Compound  Space group  System  Functional  Remark  Result
Ta6Mo5Co  Immm  neutral C interstitial, 24-atom cell, from the pure elements  r²SCAN  -  formation energy 0.0 eV
Ag4Cu3Al  R3m  (11-20) surface, 5.6 Å film  HSE06  doubtful: it includes the strain energy of another functional's geometry  surface formation energy 1.0 J/m²
Sc4Sb3Se  Pmm2  neutral Se vacancy, 32-atom cell  r²SCAN  -  average outward breathing displacement of the defect's nearest neighbours 0.101 angstrom; largest displacement magnitude among host-lattice atoms 0.131 angstrom
ordered Ba0.5Sr0.5Ir  #26  -  optB88-vdW  -  D(E) averaged from about 0.4 eV below to about 0.4 eV above EF 0.547 states/eV per atom
La2PdCuGe2  #187  (11-20)-oriented surface, 4.3 Å slab  HSE06  -  calculated bandgap 0.0 eV
Sr2CaZn3Sn4  #115  neutral Zn-on-Sn antisite (site 2 of 3), 30-atom supercell  PBEsol  -  D(E) averaged from about 0.4 eV below to about 0.4 eV above EF 0.329 states/eV per atom
Pb2CdSeTe2  #164  Te-site Bi, 1 of 8 replaced  HSE06  doubtful: it includes the strain energy of another functional's geometry  substitution energy E_sub 1.8 eV
vanadium dioxide (VO2)  #2  (100)-oriented surface, 4.6 Å slab  r²SCAN  -  electron affinity (EA) 4.5 eV
LaYCN2O2  #156  neutral La vacancy, 28-atom supercell  LDA  -  calculated widest DOS gap near the Fermi level EF 3.272 eV; calculated HOMO-LUMO gap 0.000 eV
BaLaS2F  #129  -  PBEsol  -  conduction-band effective mass 0.45 m_0
Mg4Pd6BiSb  #12  -  r²SCAN  -  avg. distance from Sb to its 8 NNs 2.762 angstrom; avg. distance from Bi to its 8 NNs 2.882 angstrom
Y4SiAs2Se  #119  (100)-oriented surface, 8.6 Å slab  PBEsol  -  surface formation energy 0.8 J/m²
Sr4Sb2N  #139  (100)-oriented surface, 10.0 Å slab  r²SCAN  -  surface formation energy 0.7 J/m²
Ba2Ti13O22  Cmce  F substituting for O (site 5 of 7), 1 in 44  r²SCAN  -  substitution energy E_sub 0.6 eV
Ag2Au6Ga2Sb  Cm  -  HSE06  doubtful  energy of mixing ΔE_mix (reference states: Au8Ga2Sb and Ag8Ga2Sb, both in space group C2/m) -23.57 meV/atom
Ga5Al3N7P  P3m1  In substituting for Ga (site 3 of 5), 1 in 15  WC  doubtful: it includes the strain energy of another functional's geometry  substitution energy E_sub 1.2 eV
NiAgCu4  #164  (11-20)-oriented surface, 7.8 Å slab  PBEsol  doubtful: two programs disagree under PBEsol  maximum local spin moment 0.412 μ_B
Sc2In2S  R-3m  (11-20) surface, 8.7 Å film  EV93  -  D(E) averaged from about 0.2 eV below to about 0.2 eV above EF 0.731 states/eV per atom
Lu2Ni2Sn  #127  -  r²SCAN  -  cell volume per atom 19 Å3/atom
CrPd4  I4/m  (001) surface, 7.7 Å film  r²SCAN  not the ground state  calculated bandgap 0.0 eV
ZrTa2NbN4  #187  neutral H at an interstitial site, 32-atom host supercell, chemical potentials taken from the elemental phases  vdW-DF-cx  doubtful: it includes the strain energy of another functional's geometry  formation energy 0.6 eV
HfNiP  P63/mmc  -  MS-PBEl  -  D(E) averaged from about 0.2 eV below to about 0.2 eV above EF 0.497 states/eV per atom
Sr4Ca4MgAg3  P1  -  r²SCAN  -  avg. distance from Mg to its 8 NNs 3.400 angstrom
Sr2MgS3  P-3m1  (10-10) surface, 10.5 Å film  r²SCAN  -  electron affinity (EA) 2.6 eV
aluminum (Al)  #139  (110)-oriented surface, 22.0 Å slab  AM05  doubtful  D(E) averaged from about 0.2 eV below to about 0.2 eV above EF 0.480 states/eV per atom
Nb2Fe  I4/mmm  -  MEAM (force field)  without LO-TO splitting  maximum zone-center phonon frequency (no LO-TO splitting) 232 cm⁻¹
Ca3PdZn8  #12  (100)-oriented surface, 13.1 Å slab  r²SCAN  -  D(E) averaged from about 0.2 eV below to about 0.2 eV above EF 0.399 states/eV per atom
CuC3NH4I  -  neutral H vacancy (site 4 of 4) in a sheet, 40-atom supercell  HSE06  -  electron affinity (EA) 4.0 eV
MAX-phase Ti2CGe  -  neutral C vacancy, 32-atom host supercell, chemical potentials taken from the elemental phases  SevenNet-0 (machine-learned potential)  -  formation energy 2.8 eV
Ta2Ti3C5  #71  -  r²SCAN  -  cell parameter a 3.102 angstrom; lattice constant b 4.387 angstrom; unit-cell parameter c 15.51 angstrom; density ρ 8.901 g/cm³; avg. NN distance rNN 2.182 angstrom; minimum distance between any two atoms 2.166 angstrom
MgBe2Te3  Cc  (010) surface, 6.3 Å film  HISS  -  electron affinity (EA) 3.3 eV
ordered Sn0.25Ge0.75  #160  -  PBEsol  -  D(E) averaged from about 0.4 eV below to about 0.4 eV above EF 0.087 states/eV per atom